Calculated properties

1. α-cristobalite SiO2(101) surface with 4.9 single silanol groups per nm², band of the torsion of OH bonded to Si (one mode per cell) at the reacting site before the step Hf-O-H* + AlMe3 → Hf-O-AlMe2* + CH4 (earlier: HfCl4 binds at O-H and loses Cl as HCl, then H2O replaces the grafted group's Cl with OH, releasing HCl (three times)), cell covering 1.6 square nanometres: PBEsol (remark: such values missed their lab check in r2SCAN+rVV10) harmonic frequency 870 cm^-1
2. 4H-carborundum, magnesium–boron complex (Mg_Si–B_Si), 4H polytype, charge 0, C1 symmetry, local vibrational mode: the 2nd highest of 3, in a phonon gap: PBEsol at r2SCAN's lattice (remark: its lab check passed, but had no case like this; the ground state's spin is unsure) harmonic vibrational frequency 691 cm^-1
3. beta-gallium sesquioxide, silicon–calcium complex (Si_Ga–Ca_Ga), charge 0, at a 6-fold site of Ga and a 4-fold site of Ga, C1 symmetry, local vibrational mode: the highest of 4, mainly a stretch of O-Si: HSE06 at r2SCAN's lattice (remark: its lab check passed, but had no case like this) harmonic vibrational frequency 989 cm^-1
4. wurtzite gallium mononitride, beryllium–scandium complex (Be_i–Sc_Ga), charge +2, Cs symmetry, local vibrational mode: the 2nd highest of 7: RPBE at r2SCAN's lattice harmonic vibrational frequency 826 cm^-1
5. alpha-germanium, hydrogen–arsenic complex (H_i–As_Ge), at the measured lattice, charge 0, C3v symmetry, local vibrational mode: the highest of 2, mainly a stretch of Ge-H: RPBE (remark: the cell may be too small) vibrational wavenumber in the harmonic approximation using a cell with 64 sites and a single k point 1634 cm^-1
6. zinc-blende Si0.5Ge0.5, oxygen–vacancy complex (O_i–v_Ge), an ordered alloy, charge 0, C2v symmetry, local vibrational mode: the highest of 5, an asymmetric Si-O-Si stretch: r2SCAN harmonic vibrational frequency 848 cm^-1, vibrational wavenumber in the harmonic approximation using a cell with 64 sites and a single k point 844 cm^-1, harmonic vibrational frequency with ¹⁸O substituted for ¹⁶O at the defect O atom 810 cm^-1
7. bare Mo(110), band of the rock of CH3 bonded to N (the 2nd highest in wavenumber of 4 such; one mode per cell) at the reacting site before the step NMe2* + H* → HNMe2 (earlier: HNMe2 dissociates at a bond to H), 1.1 nm² cell: r2SCAN+rVV10 (remark: such values missed their lab check in r2SCAN+rVV10) harmonic frequency 1122 cm^-1, harmonic frequency with H replaced by D 915 cm^-1
8. zinc-blende aluminium arsenide in F-43m, No. 216, silicon–beryllium complex (Si_Al–Be_Al), charge 0, Cs symmetry, local vibrational mode: the 3rd highest of 3: PBEsol at r2SCAN's lattice (remark: may lie within the host's longitudinal optical band) vibrational wavenumber in the harmonic approximation using a cell with 64 sites and a single k point 421 cm^-1